First-principles data

Q: What does r2SCAN give for chalcopyrite CdSiP2?
A: The electric field gradient V_zz at Cd is 6.53 ×10²¹ V/m², the asymmetry parameter of the electric field gradient at Cd is 0.00, the electric field gradient V_zz at Si is -0.021 ×10²¹ V/m², the asymmetry parameter of the electric field gradient at Si is 0.00, the electric field gradient V_zz at P is -5.06 ×10²¹ V/m² and the asymmetry parameter of the electric field gradient at P is 0.85.

Q: What does r2SCAN give for Nb2TiGe [Cmcm, orthorhombic]?
A: The shear modulus μ is 60.2 GPa, the modulus of elasticity in tension is 160 GPa, the Poisson's coefficient ν is 0.33, the mass per unit volume is 7.36 g/cm3, the modulus of hydrostatic compression is 155 GPa and the universal anisotropy index (5G_V/G_R + K_V/K_R − 6) is 0.87.